First-principles data

wurtzite AlN with Ca on 8.33% of the cation sites and Ti on 8.33% of the cation sites, stress-free, one quasi-random Al40Ca4Ti4N48 cell / DFT-HSE06 (remark: not checked against measurements) / lattice constant a 3.181 Å / lattice constant c 5.016 Å